Calculations on a F atom occupying an O lattice site (F_{O}) in hexagonal lanthanum sesquioxide [P-3m1] (charge 0, spin 1/2, on the O site with 6 La at a mean 2.73 Å, about C3v symmetry, nucleus: O with 4 La at 2.33 to 2.46 Å, 2.46 Å from the atom with the most spin, mean of 3 alike) with DFT-HSE06 (remark: this charge is never the stable one; the defect's images may have set the spin's place) yield a principal ¹⁷O hyperfine value (smallest in size) of 1.12 MHz, a principal ¹⁷O hyperfine value (middle in size) of 1.15 MHz, a principal ¹⁷O hyperfine value (largest in size) of -9.52 MHz and a core-polarization part of the isotropic ¹⁷O hyperfine coupling of 2.51 MHz.

Calculations on one F atom captured by the N monovacancy in dititanium nitride [P42/mnm] (F at a site neighboring 6 Ti) with DFT-r2SCAN yield a shortest F-Ti distance of 2.12 Å and a distance of F from the nearest ideal N site (a vacated one) of 0.00 Å.

With r2SCAN+rVV10, we obtain for a free-standing (010) film of 6 cation layers cut from polar orthorhombic (Pca21) HfO2 (polar axis c, with 1 × (O replaced by NH) on each face per 26 Å² cell) (remark: not checked against measurements) a mean bond length in cation layer 1 (counted from the surface, mean of both faces) of 2.093 Å, a mean bond length in cation layer 2 (counted from the surface, mean of both faces) of 2.106 Å and a mean bond length in cation layer 3 (counted from the surface, mean of both faces) of 2.131 Å.

Calculations on the reaction PH2* → PH* + H* (decomposition of an adsorbed fragment; the group's H moves to a surface Si atom that is three or more bonds from its site, and its P atom bonds to a surface Si atom that is bonded to its site) at neighbouring atoms of two dimers in one row (Si-PH2 and Si-H) on otherwise adsorbate-free Si(001)-(2×1) (2.36 nm² slab cell) with transition-state theory on r2SCAN+rVV10 (remark: this method missed its lab check on barriers; a state with two lone dangling bonds may have a lower, spin-polarized form; the reference surface isn't in its lowest form) yield a log10 of the rate constant of crossing the barrier in s⁻¹ (400 °C) of 7.1, a log10 of the rate constant of crossing the barrier in s⁻¹ (600 °C) of 8.2, a log10 of the rate constant of crossing the barrier in s⁻¹ (800 °C) of 8.9 and a log10 of the rate constant of crossing the barrier in s⁻¹ (1000 °C) of 9.4.

Calculations on the reaction H2S(g) → SH* + H* (dissociative adsorption) at the two atoms of one dimer (bare Ge and bare Ge) on hydrogen-passivated (2×1) reconstruction of the germanium (001) surface, outside the reaction site (2.56 nm² slab cell) with transition-state theory on rev-vdW-DF2//r2SCAN+rVV10 (remark: r2SCAN+rVV10 missed its lab check on barriers) yield a log10 of the rate of crossing the barrier in s⁻¹ (from the gas at 1 Torr, per free site, 300 °C) of 4.8, a log10 of the rate of crossing the barrier in s⁻¹ (from the gas at 1 Torr, per free site, 400 °C) of 4.4, a log10 of the rate of crossing the barrier in s⁻¹ (from the gas at 1 Torr, per free site, 500 °C) of 4.1, a log10 of the rate constant of crossing the barrier in s⁻¹ (from the adsorbed state, 300 °C) of 10.2, a log10 of the rate constant of crossing the barrier in s⁻¹ (from the adsorbed state, 400 °C) of 10.5 and a log10 of the rate constant of crossing the barrier in s⁻¹ (from the adsorbed state, 500 °C) of 10.6.

Calculations on aqueous [Co(C2H3N3)2(H2O)4]²⁺ (octahedral, quartet, ligand bound by 2 ring N, protonated at ring N ×2; ligand, in any protonation state: 1,2,4-triazole) with ωB97M-V/SMD//B3LYP-D4 with 12 explicit outer waters yield a total intrinsic atomic orbital charge on the outer waters of 0.42 e.

Calculations on SiO* on Ru(10-11) with RPBE//rev-vdW-DF2 (remark: the same calculation in rev-vdW-DF2 missed its lab check) yield an adsorption energy (negative if bound) of -2.77 eV and a formation energy (against H2O(g), SiH4(g) and H2(g)) of -1.41 eV.

Calculations on the product complex of the gas-phase ligand exchange SiHCl3 + Al(N(CH3)2)3 → SiCl3N(CH3)2 + AlH(N(CH3)2)2 (spin multiplicity 1) with ωB97X-D3(BJ) yield a Si-H distance (bond that the reaction breaks) of 3.64 Å, a Si-H Mayer bond order (bond that the reaction breaks) of 0.00, a Al-N distance (bond that the reaction breaks) of 2.12 Å, a Al-N Mayer bond order (bond that the reaction breaks) of 0.41, a Si-N distance (bond that the reaction forms) of 1.76 Å and a Si-N Mayer bond order (bond that the reaction forms) of 1.03.

Calculations on N/CoSi2(111) (fluorite, Si-terminated, 6.8 N atoms/nm², random deposition + anneal) (average of 2 samples, as-cut top layer 0.77 Å above the next (Co) layer, surface cell area 147 Å²) with DFT-r2SCAN (remark: some of the deposited atoms didn't stay) yield a mean Co-N bond length between added atoms and the substrate of 2.06 Å and a mean Si-N bond length between added atoms and the substrate of 1.79 Å.

With ωB97M-V//ωB97X-D3(BJ), we obtain for dissociative electron capture by gaseous GeCl2(OH) to give GeCl(OH) + Cl⁻ (remark: not checked against measurements) a thermochemical threshold energy at 0 K of -1.82 eV.

With RPBE on rescaled rev-vdW-DF2 geometries, we obtain for Pt in place of one Mo atom in the top plane of the Mo(100) surface (remark: the same calculation in rev-vdW-DF2 missed its lab check on pure metals) a substitution energy (Pt taken from solid Pt, Mo returned to solid Mo) of -1.64 eV and a segregation energy (from the like site 4.6 Å deep, negative if this site is favored) of -1.83 eV.

Calculations on [WO2(H2PO4)(OH)(H2O)2] in water (octahedral, singlet, ligand bound by 1 phosphoryl O, protonated at phosphoryl O ×2; ligand, in any protonation state: phosphate) with B3LYP-D4/C-PCM with 12 explicit outer waters yield a mean bond length from W to the ligand's phosphoryl O of 2.003 Å, a mean bond length from W to oxo of 1.744 Å, a mean bond length from W to hydroxide of 1.897 Å, a mean bond length from W to water of 2.274 Å, a number of hydrogen bonds donated to the outer waters of 6 and a number of hydrogen bonds accepted from the outer waters of 6.

With LAK on r2SCAN geometries, we obtain for an H atom (neighbours In at 2.01 Å (which has 5 O), In at 2.18 Å (5 O); nearest O at 1.86 and 2.15 Å) with the most spin in its sphere at interstitial H (charge 0; as H on metal; nearest metals In at 2.0 Å, In at 2.2 Å, Ga at 2.3 Å, In at 2.5 Å and In at 3.3 Å) in amorphous multicomponent oxide with In, Ga and Zn cations in a mole ratio of 4:2:3 (remark: a learned potential made the glass; this form is never the stable one in HSE06) an isotropic ¹H hyperfine coupling of 952 MHz, a principal ¹H hyperfine value (smallest in size) of 947 MHz, a principal ¹H hyperfine value (middle in size) of 949 MHz and a principal ¹H hyperfine value (largest in size) of 958 MHz.

Calculations on gaseous MnBr (name: manganese monobromide) with binary-encounter-Bethe (BEB) theory on Hartree-Fock orbitals with an ωB97M-V threshold (remark: not checked against measurements; Hartree-Fock's electronic state may differ from DFT's) yield an electron-impact ionization rate coefficient (Maxwellian electrons, kT = 2 eV) of 6.5e-16 m³/s, an electron-impact ionization rate coefficient (Maxwellian electrons, kT = 3 eV) of 3.9e-15 m³/s, an electron-impact ionization rate coefficient (Maxwellian electrons, kT = 5 eV) of 1.9e-14 m³/s and an electron-impact ionization rate coefficient (Maxwellian electrons, kT = 10 eV) of 7.7e-14 m³/s.

With r2SCAN-D4//ωB97X-D3(BJ), we obtain for the pre-reactive complex for gas-phase ligand exchange between RhF6 and AlCl3 to form RhClF5 and AlCl2F (quartet spin state) (remark: not checked against measurements) an enthalpy at 298 K relative to the separated reactants of -174.6 kJ/mol.

With PBEsol on r2SCAN+rVV10 geometries, we obtain for an unsupported (112) nanosheet comprising 8 cationic layers of t-ZrO2 (P42/nmc) (H2O adsorbed on both surfaces at 3 per 37 Å² each, indexed to lattice parameters 3.6, 3.6 and 5.2 Å) (remark: not checked against measurements; it may have no barrier to the lower form; some molecules are loosely bound and turn easily; sensitive to the arrangement of H; only metastable) a magnitude of the difference between its faces' vacuum levels of 0.00 eV.